With HSE06, we obtain for YSc2RhAl3Si2 (Amm2) a near-Fermi-level density of states (DOS, window half-width ≈ 0.4 eV) of 0.249 states/eV per atom.